BaCaNb2O6 (P4/mmm), uniaxial strain ε = +1.5% along [100] by DFT (PBEsol) -> atomic volume 13 A^3/atom